DFT results

α-quartz SiO2 [P3221], Se on O's site, net spin 2 μB at charge +2 and 1 μB at charge +1, in a metastable form at charge +2 by DD-r2SCAN (remark: such values missed their lab check) -> vertical emission energy if radiative (electron capture at charge +2) 6.20 eV, vertical photoionization energy (hole release from charge +2) 4.38 eV
1L-NbOCl2 in the NbOI2-type phase, +2% in-plane biaxial strain, relaxed starting from a polar phase by r2SCAN (remark: the same calculation in r2SCAN+rVV10 missed its lab check) -> polar displacement of the metals along the metal-oxygen chain axis 0.193 Å